DFT results

[PBEsol] Ga2Al3 (space group No. 166), zinc atom occupying an aluminum lattice site (ZnAl) (next to 6 Al and 6 Ga), 1 in 21 (remark: doubtful): density of states within about 0.4 eV of the Fermi level = 0.360 states/eV per atom
[MS-B86bl] Ti2TaCu6 (space group No. 191), lithium atom occupying a copper lattice site (LiCu), 16.7% Li: density of states within about 0.4 eV of the Fermi level = 0.596 states/eV per atom